Computed values

WC run on tetragonal Ca2La2Ru (space group P4/mmm, no. 123), V_{Ca}^{×} defect (12-fold site), 30-atom simulation cell, with respect to the elemental phases (remark: doubtful: it includes the strain energy of another functional's geometry) finished: formation energy = 1.40 eV
r²SCAN run on cubic TaNbMoCr (space group F-43m, no. 216) finished: lattice constant a = 6.312 Å
r²SCAN run on trigonal GaGeO3 (space group P-31m, no. 162), Si_{Ga} defect, 1 of 6 replaced finished: lattice constant a = 4.943 Å, lattice constant c = 5.973 Å, mean distance from the doped site to its 6 nearest neighbours = 1.814 Å, change in volume per atom = 1.057 %
MACE-MPA-0 (machine-learned potential) run on orthorhombic TiGeO4 (space group Pmc21, no. 26), V_{O}^{×} defect (next to 2 Ge and 1 Ti), 24-atom simulation cell, with respect to the elemental phases (remark: doubtful: it relaxed to a cell whose proportions differ from the given one's by over 8%) finished: formation energy = 3.42 eV